{"formula": "AlMg2AgTe4(110) slab", "sg": "I-42m, #121", "case": "Te termination above 2 Mg, from the bulk band edges", "xc": "HSE06 hybrid DFT", "ionization energy [eV]": 6.0}
{"formula": "Sn3O4 (tritin tetraoxide)", "sg": "P2_1/c, #14", "case": "(100) surface plane, Sn termination above O, O, Sn and O, from the bulk band edges", "xc": "r2SCAN+rVV10", "ionization energy [eV]": 5.3}
{"formula": "C3H4KN7O(10-1) slab", "sg": "P2_1, #4", "case": "K (out of KH) termination above O, H (out of KH) and HN2, from the bulk band edges", "xc": "HSE06 hybrid DFT", "ionization energy [eV]": 5.8}
{"formula": "GaBi3S6(110) slab", "sg": "Cmc2_1, #36", "case": "S termination above Bi, from the bulk band edges", "xc": "HSE06 hybrid DFT", "ionization energy [eV]": 6.4}
{"formula": "DyTaO4 (dysprosium orthotantalate)", "sg": "P2/c, #13", "case": "(001) surface plane, O termination above O and DyTa, from the bulk band edges", "xc": "HSE06 hybrid DFT", "remark": "4f levels left out", "ionization energy [eV]": 8.7}
{"formula": "Y2O2(SO4) (yttrium oxysulphate)", "sg": "C2/c, #15", "case": "(310) surface plane, O termination above 4 O, from the bulk band edges", "xc": "r2SCAN meta-GGA", "ionization energy [eV]": 7.3}
{"formula": "Ca2CuF8", "sg": "C2/m", "case": "(010) surface, ending in 2 F over Ca2CuF4, from the bulk band edges", "xc": "HSE06 hybrid DFT", "ionization energy [eV]": 9.9}
{"formula": "Ga2GeO4", "sg": "Ama2", "case": "(100) surface, ending in half a plane of GeO over O, from the bulk band edges", "xc": "r2SCAN meta-GGA", "ionization energy [eV]": 7.1}
{"formula": "ScNH3Br3(101) slab", "sg": "P-1, #2", "case": "H termination above H and Br, from the bulk band edges", "xc": "HSE06 hybrid DFT", "ionization energy [eV]": 7.3}
{"formula": "alpha-hafnium tungstate(100) slab", "case": "2 O termination above O and W, from the bulk band edges", "xc": "HSE06 hybrid DFT", "ionization energy [eV]": 10.2}
{"formula": "Cu4TiSe4", "sg": "I-42m", "case": "(112) surface, ending in 4 Cu over 4 Se, from the bulk band edges", "xc": "HSE06 hybrid DFT", "ionization energy [eV]": 5.8}
{"formula": "Mg7NiO8", "sg": "P4/mmm", "case": "(001) surface, ending in MgNiO2 over Mg2O2, from the bulk band edges", "xc": "r2SCAN+U", "ionization energy [eV]": 5.4}
{"formula": "Ti2CsCl7(001) slab", "sg": "P2_1/m, #11", "case": "Cs (out of CsCl3) termination above 3 Cl (out of CsCl3) and Ti2Cl, from the bulk band edges", "xc": "r2SCAN+U+rVV10", "ionization energy [eV]": 4.1}
{"formula": "SrS3 (strontium trisulfide)", "sg": "Aea2, #41", "case": "(100) surface plane, S termination above SrS, from the bulk band edges", "xc": "HSE06 hybrid DFT", "ionization energy [eV]": 4.9}
{"formula": "Mn4B2S6O25(10-10) slab", "sg": "P-3, #147", "case": "2 O termination above O, from the bulk band edges", "xc": "HSE06 hybrid DFT", "ionization energy [eV]": 9.6}
{"formula": "VF5 (vanadium(V) fluoride)", "sg": "Pnma, #62", "case": "(101) surface plane, 3 F termination above V (out of VF), 2 F, 2 F, F (out of VF), VF2 and F, from the bulk band edges", "xc": "HSE06 hybrid DFT", "ionization energy [eV]": 11.7}
{"formula": "Pt2SrS4(010) slab", "sg": "P2_1/m, #11", "case": "a half layer of PtS2 termination above SrPtS2, PtS2 and SrPtS2, from the bulk band edges", "xc": "HSE06 hybrid DFT", "ionization energy [eV]": 6.3}
{"formula": "ordered GeTe0.8Se0.2(11-1) slab", "sg": "C2/m, #12", "case": "a half layer of Se termination above Ge, from the bulk band edges", "xc": "r2SCAN+rVV10", "ionization energy [eV]": 4.3}
{"formula": "PdSi3P4", "sg": "I-42m", "case": "(110) surface, ending in Si2P2 over PdSiP2, from the bulk band edges", "xc": "r2SCAN meta-GGA", "ionization energy [eV]": 5.1}
{"formula": "CO2", "sg": "P42/mnm", "case": "(101) surface, ending in O over C, from the bulk band edges", "xc": "r2SCAN+rVV10", "ionization energy [eV]": 9.0}
{"formula": "GaAl4P5", "sg": "Imm2", "case": "(010) surface, ending in AlP over AlP and GaP, from the bulk band edges", "xc": "HSE06 hybrid DFT", "ionization energy [eV]": 6.1}
{"formula": "monoclinic dysprosium(III) oxide(20-1) slab", "sg": "C2/m, #12", "case": "O termination above O and 2 Dy, from the bulk band edges", "xc": "HSE06 hybrid DFT", "remark": "4f levels left out", "ionization energy [eV]": 7.2}
{"formula": "BiVO4 (bismuth orthovanadate)", "sg": "Pbcn, #60", "case": "(001) surface plane, O termination above O and BiV, from the bulk band edges", "xc": "r2SCAN meta-GGA", "ionization energy [eV]": 7.7}
{"formula": "VMg3O4(201) slab", "sg": "Cmmm, #65", "case": "VMg3O4 termination above VMg3O4, from the bulk band edges", "xc": "r2SCAN+U", "ionization energy [eV]": 2.4}